Calculated properties

## clean rutile TiO2(110) surface, surface Ti atom (bonded to 5 O, and to O of the adsorbate; 1.0 Å below the adsorbate-free surface's top heavy atom) beside the adsorbed product of the step MeOH → OMe* + H* (MeOH dissociates at a bond to H), surface coverage 0.87 nm⁻²
r2SCAN+rVV10 results
remark: the product may have lower forms
shortest bond length Ti-O: 1.96 Å
longest bond length Ti-O: 2.23 Å
bond length Ti-O (to the adsorbate): 1.80 Å

## O-covered Ir(111) (0.25 ML, fcc sites, 2×2), Ti atom (bonded to 4 O, and to O of the surface) of intact adsorbed Ti(OMe)4, surface coverage 0.98 nm⁻²
r2SCAN+rVV10 results
remark: a bond of the surface opens
shortest bond length Ti-O: 1.80 Å
longest bond length Ti-O: 2.08 Å
bond length Ti-O (to the surface): 1.76 Å
height above the adsorbate-free surface's top heavy atom: 1.4 Å

## clean (0001)-oriented α-Al2O3 surface, Ti atom (bonded to 4 O, and to 3 O of the surface) of intact adsorbed Ti(OMe)4, surface coverage 0.73 nm⁻²
r2SCAN+rVV10 results
shortest bond length Ti-O: 1.84 Å
longest bond length Ti-O: 2.05 Å
shortest bond length Ti-O (to the surface): 2.16 Å
longest bond length Ti-O (to the surface): 2.23 Å
height above the adsorbate-free surface's top heavy atom: 1.6 Å